| crystal | symmetry | case | theory | remark | result |
|---|---|---|---|---|---|
| an N vacancy near the interface of Al2O3 on Al0.25Ga0.75N(0001) | - | 1.5 Å into the Al0.25Ga0.75N from interface 1, the Ga face, (0001), of Al0.25Ga0.75N against Al2O3, total charge +1, reaction: the N vacancy + H2 → 2 H on its cations | HSE06 + transition-state theory with a kT/h prefactor | one path at one site in one model; the H2 is bound to the site; not checked against measurements | log10 k_−1 (k_−1 in s⁻¹, reverse step, ZPE-corrected) at 125 °C -9.5; log10 k_−1 (k_−1 in s⁻¹, reverse step, ZPE-corrected) at 400 °C -0.1 |
| famatinite Cu3SbS4 | I-42m | DFT-r2SCAN optimised crystal structure | r2SCAN + Boltzmann transport with a constant mean free path | this method missed its lab check; it has a gap, or nearly one, in some functional, so may be no metal; the mean Hall coefficient's sign depends on the scattering that is assumed; the bands' parts of the mean Hall coefficient nearly cancel, so unequal scattering could change even its sign | ordinary Hall effect (OHE) coefficient in a weak a-axis magnetic field at 295 K (negative for electrons) 28.8 ×10⁻¹⁰ m³/C; R_H (ordinary, B → 0, B ∥ c, T = 295 K, negative if electron-like) -3.09 ×10⁻¹⁰ m³/C; direction-averaged ordinary low-field Hall coefficient R_H at 295 K (negative for electrons) 18.2 ×10⁻¹⁰ m³/C |
| amorphous In-Ga-Zn oxide (In:Ga:Zn = 1:1:2) | - | O atom (bonded to 1 In, 1 Ga and 1 Zn; 3.76 Å from the defect) at interstitial H (charge -1; as a hydroxyl; nearest metals In at 2.5 Å, In at 2.6 Å, In at 2.8 Å, Zn at 2.8 Å and Ga at 3.0 Å) | HSE06 on r2SCAN geometries | such values missed their lab check; a learned potential made the glass; metals trap two of the electrons, and in HSE06 such forms are almost never as stable as charge +1; includes a lasting rearrangement of the glass | ¹⁷O quadrupole coupling constant (C_Q) 4.44 MHz |
| wurtzite AlN doped with 25% Gd on the cation sites | - | no applied stress, one quasirandom Al36Gd12N48 supercell, single-domain homogeneous reversal by way of the h-BN-type structure | r2SCAN+rVV10 | this method missed its lab check; real films switch at far lower fields | forward-switching intrinsic E_c, from the steepest gradient of the energy–polarization path 30.5 MV/cm; backward intrinsic coercive field (maximum-slope estimate from the switching path) 27.7 MV/cm |
| diffusion of the Ru_i defect along the Σ = 5 (210)[001] symmetric tilt CSL boundary in RuAl of the CsCl structure type | - | - | DFT (r2SCAN) | not checked against measurements; the defect's lowest form includes an antisite, and might come apart | E_m along [001] 0.95 eV; E_m along [1-20] 1.95 eV; migration barrier along the easiest direction, referenced to bulk 0.88 eV; migration barrier in the easiest direction minus the bulk's, plus the segregation energy -1.75 eV |
| GaN(000-1) with adsorbed H | - | reaction Mg(C5H5)2(g) + H* → MgC5H5* + C5H6(g) (exchange with a surface group; the molecule's C atom bonds to the surface group's H atom, and the rest of the molecule stays on the surface) at a surface N atom, H on 3 of every 4 surface atoms, 1.05 nm² slab cell | RPBE//r2SCAN+rVV10 | not checked against measurements; a lower path may exist | transition-state energy relative to an intermediate 1.30 eV; apparent barrier referenced to separated reactants 1.80 eV; reverse barrier from an intermediate 0.15 eV |
| second transition state in the aqueous cleavage of the Ge-Ge bond of GeH(GeH3)F-GeH3 (a cluster model of germanium) by F⁻ | - | 3 further explicit waters, etchant at 1 mol/L, associative path; at this point: Ge-O forms and Ge-Ge breaks | ωB97M-V/SMD//B3LYP-D4 | - | Ge-Ge Wiberg bond order (bond to the leaving group) 0.18; q_IAO(central Ge) 1.05 e; IAO charge on the leaving Ge -0.35 e; Wiberg bond index (WBI) for the incipient Ge–O bond 0.08 |
| amorphous 4:2:3 indium-gallium-zinc oxide | - | O atom (bonded to 1 Ga and 3 Zn; 3.46 Å from the defect) at an O vacancy (charge +2; the missing O was bonded to 1 In, 1 Ga and 1 Zn; nearest metals Zn at 2.0 Å, Ga at 2.5 Å, In at 2.5 Å, Zn at 3.2 Å and Ga at 3.6 Å) | DFT (r2SCAN) | such values missed their lab check; a learned potential made the glass; the sign means little, as η is near 1 | ¹⁷O quadrupole coupling constant (C_Q) 3.12 MHz; η_Q 0.97 |
| gaseous RuI⁻ | - | anion of: ruthenium monoiodide | ωB97M-V//ωB97X-D3(BJ) | - | spin degeneracy of the electronic ground state 5 |
| a-HfO2 slab with 6.7 surface OH per nm² | - | reaction O-H* + Hf(MeCp)2Me(OMe) → O-Hf(MeCp)2Me* + MeOH (Hf(MeCp)2Me(OMe) = methoxo(methyl)bis(methylcyclopentadienyl)hafnium) at a full inhibitor layer of (dimethylamino)trimethylsilane (bound by SiMe3(NMe2) + H* → SiC3H9* + C2H7N; 2.5 per nm²), surface cell area 1.19 nm², p = 10 Pa | transition-state theory on r2SCAN+rVV10 | not checked against measurements; a surface atom is drawn up, over an unknown barrier; an unconfirmed saddle; one patch of a glass that a learned potential made; with estimated vibrations | Arrhenius activation energy for reaction from the adsorbed state (250 °C) 2.33 eV; log10 of the prefactor of the reaction from the adsorbed state in s⁻¹ at 250 °C 10.8; common logarithm of the forward reaction rate coefficient (per second, from the adsorbed state) at 250 °C -11.6; log10(k_rev/s⁻¹) at 250 °C 10.1; log10 of the reactive sticking coefficient at 250 °C -23.5 |
| HfO2:Mg (6.25 cat%) in the monoclinic P21/c phase with compensating V_O on 3.12% of sites | - | fully relaxed, single Hf30Mg2O62 SQS | DFT-LDA | - | mean static k value at fixed strain 16.6; minimum principal value of the static relative permittivity tensor at fixed strain 14.3; intermediate principal low-frequency dielectric constant at constant strain, ionic plus electronic 17.3; maximum principal value of the clamped static dielectric tensor (constant strain) 18.3 |
| 4H-SiC | P63mc | Co on C's site, on the 2a site with 4 Si neighbours at a mean 1.89 Å | r2SCAN with HSE06 band edges | a charge may not be stable; such peaks were too low in GaN; this method missed its lab check on levels | luminescence band maximum for radiative capture of a hole by the defect with charge 0 1.75 eV |
| F-43m InAs containing 5.6×10²⁰ cm⁻³ of Se_As defects (3.12% of As sites) | - | without spin-orbit coupling, r2SCAN+rVV10 cell size and shape kept as before doping, periodically spaced neutral dopants | LAK on r2SCAN geometries | not checked against measurements | free electrons per dopant 1 |
| stack of monoclinic ZrO2(010) between TiN(001) electrodes | - | interface #2 | LAK | one small model of the interface; the same calculation in HSE06 failed its lab check on electron barriers | p-type Schottky barrier height (Fermi level to oxide VBM) 3.91 eV |
| 4-layer stack of BN in Ab Bc Ca Ac stacking | - | stacking sequence read from the bottom up, capital letters denote anions | HSE06 on r2SCAN+rVV10 geometries | not checked against measurements | average electrostatic potential at the atoms of layer 2 relative to those of layer 1 (layers numbered from the bottom) 134.0 mV; average electrostatic potential at the atoms of layer 3 relative to those of layer 2 (layers numbered from the bottom) 115.9 mV; average electrostatic potential at the atoms of layer 4 relative to those of layer 3 (layers numbered from the bottom) -19.8 mV |
| Rh(211) with adsorbed CHCHCH | - | - | rev-vdW-DF2 | - | net atoms-in-molecules (AIM) charge of the adsorbate -0.35 e; ΔΦ upon adsorption (1 adsorbate per 1.07 nm²) -0.37 eV; highest unscaled harmonic adsorbate frequency ω_max 2995 cm⁻¹ |
| Al2O3/In0.5Ga0.5As(001) stack (As-terminated substrate) | - | O atom (bonded to 4 Al at 1.81 to 2.01 Å; 5.8 Å into the amorphous Al2O3 from the interface) in a stack | PBEsol ΔSCF on HSE06 geometries | atoms' shifts narrowly missed their lab check; one small model of the interface; the alloy is an ordered stand-in | O 1s binding energy shift relative to the average inside the amorphous Al2O3 0.60 eV; O 1s binding energy shift without final-state screening, measured from the average line inside the amorphous Al2O3 0.61 eV; electronic relaxation contribution to the O 1s BE shift from the average over interior oxygen atoms of the amorphous Al2O3 -0.01 eV |
| dissociation of an isolated AlHBr2 molecule into AlHBr and Br⁻ upon capture of a free electron | - | - | PBE0-D3(BJ)//ωB97X-D3(BJ) | not checked against measurements | thermochemical onset at 0 K 0.95 eV |
| β-Si3N4(0001) with 6.0 NH2 and 6.0 NH per nm² | - | etch step (*N)2SnF2 + HCl(g) → (*N)SnClF2 + *NH (HCl breaking the Sn-N back bond; once the site has reacted with 1 HF; Sn in place of the reacting Si atom; the site also has a dative bond to *NH2), 1.50 nm² cell | HSE06-D3(BJ)//r2SCAN+rVV10 | not checked against measurements; a lower adsorbed state, with the proton already passed, may exist; a proton is already shared or passed in the adsorbed state | E_ads = E(surface + reactant) − E(surface) − E(reactant) -1.04 eV |
| the gas-phase reaction SiCl(CH3)3 + cyclo[NHSiH2NHSiH2] → Si(CH3)3(NHSiH2NHSiH2Cl) | - | second reactant: a molecular model of a silazane ring of two Si; surface modeled: silicon nitride | ωB97M-V//ωB97X-D3(BJ) | not checked against measurements; a structure keeps a stray imaginary mode | ΔH_r(T = 298 K) -95.0 kJ/mol; Gibbs free energy of reaction at 100 °C and 1 bar -39.1 kJ/mol; Gibbs free energy of reaction at 200 °C and 1 bar -22.7 kJ/mol; Gibbs free energy of reaction at 300 °C and 1 bar -6.3 kJ/mol; Gibbs free energy of reaction at 400 °C and 1 bar 10.1 kJ/mol |
| gas-phase reaction ZrCl4 + H2S → ZrCl3(SH) + HCl | - | - | PBE0-D3(BJ) | not checked against measurements | 298 K reaction enthalpy 62.1 kJ/mol; entropy of reaction, ΔS_rxn (T = 298 K, P = 1 bar) 19 J/(mol K) |
| MgO | Fm-3m | Ce on Mg's site | hybrid DFT (HSE06) | not checked against measurements | zero-phonon line energy E_ZPL for capture of an electron by the defect with charge +2 3.56 eV; E_rel (e⁻ capture at q = +2) 1.24 eV; average phonon energy for electron capture in charge state +2 91 meV; Huang–Rhys factor (lower bound) for electron capture in the +2 charge state 13.6; configuration-coordinate crossing-point barrier for electron capture by the +2 charge state 1.08 eV; emission peak energy for radiative electron capture in charge state +2 2.32 eV |
| substitutional Si on the Ru site in the Ru(0001)/amorphous SiO2/Ru(0001) stack with 1.1 extra O atoms per nm² | - | at interface 1, in the electrode monolayer next to the oxide, with 1 O–defect and 9 Ru–defect bonds, 10.5×10¹³ cm⁻² | LAK | one site in one model; not checked against measurements | formation energy at the electrode Fermi level, referenced to Si and hcp Ru -1.04 eV |
| AlCl2 adsorbed on Al-terminated θ-CuAl2(001) | - | - | rev-vdW-DF2 | this method missed its lab check | E_form (ref. Al(s), HCl(g), H2(g)) -3.14 eV |